A Mg-for-In substitution (Mg<sub>In</sub>) (next to 12 In) in cubic In<sub>7</sub>Al [Fm-3m] (1 out of 28) was studied in PBEsol (remark: doubtful), where its DOS within ~0.4 eV of E<sub>F</sub> equals 0.545 states/eV per atom.
Within r2SCAN, a neutral vacant F site (Va<sub>F</sub>) in trigonal NiRhF<sub>6</sub> [P312] (24-atom simulation cell, with respect to the elemental phases) is found to have an E<sub>form</sub> of 3.27 eV.
trigonal Sn<sub>3</sub>Ge<sub>7</sub>Si<sub>2</sub> [P3m1] was studied in r2SCAN, where its lattice parameter a equals 4.112 Å and its c-axis lattice parameter equals 20.65 Å.
A neutral vacant Al site (Va<sub>Al</sub>) in tetragonal Ca<sub>2</sub>LaAlN [P4/mmm] (30-atom simulation cell) was studied in HSEsol+SOC, where its DOS within ~0.4 eV of E<sub>F</sub> equals 0.499 states/eV per atom.
trigonal Cr<sub>2</sub>Nb<sub>2</sub>C<sub>3</sub>Si [P3m1] was studied in PBEsol+DMFT, where its largest persistent d-electron local moment in the paramagnet equals 1.412 μ_B and its largest instantaneous d-shell magnetic moment equals 2.295 μ_B.
A P-for-N substitution (P<sub>N</sub>) (next to 1 Al and 3 Ga) in trigonal InGa<sub>3</sub>Al<sub>2</sub>N<sub>6</sub> [P31m] (1 out of 18) was studied in mTASK, where its calculated maximum gap around the Fermi energy equals 2.666 eV and its calculated E<sub>gap</sub> (HOMO-LUMO) equals 2.666 eV.
Within r²SCAN+rVV10, the (11-20) surface of CsAcS2 [R-3m] (11.1 Å film) is found to have a VBM depth below vacuum of 4.13 eV.
rhombohedral Hf<sub>2</sub>Cr<sub>3</sub>Al [R-3m] was studied in SCAN, where its DOS within ~0.4 eV of E<sub>F</sub> equals 1.042 states/eV per atom.